Simulation summary

formula & functional & remark & binding energy of the free neutral atom to the sheet (positive if bound) [eV] \\
\hline
adatom of vanadium on free-standing monolayer 2H-MoS2 & HSE06 & not checked against measurements & 1.55 \\
platinum ad-atom on a free-standing GaS sheet one layer thick & HSE06 & not checked against measurements & 2.98 \\
Ti/2H-WS$_{2}$ (adatom on a free-standing monolayer, ε$_{xx}$ = ε$_{yy}$ = +2%) & rev-vdW-DF2 & not checked against measurements & 3.27 \\
N adsorbed on free-standing monolayer 1T-ZrSe$_{2}$ & r²SCAN+rVV10 & the same atoms are lower as another defect; not checked against measurements & 1.80 \\
interstitial Co inside the layer of free-standing monolayer InSe & rev-vdW-DF2 & not checked against measurements & 3.35 \\